Calculated properties

| crystal | space group | functional | result |
|---|---|---|---|
| BaPdGe2(111) surface | Cmcm | r²SCAN | work function Φ 3.27 eV |
| CsLiZnS2(001) surface | I-4m2 | r2SCAN+rVV10 | ionization potential (IP) 2.64 eV |
| A15 triniobium aluminide(210) surface | Pm-3n | r²SCAN | work function Φ 4.09 eV |
| CdAs2O6 | P-31m | r²SCAN | calculated density 5.95 g/cm³; formation energy ΔE_cp relative to the most competing phases -77 meV/atom; E_coh 4.02 eV/atom |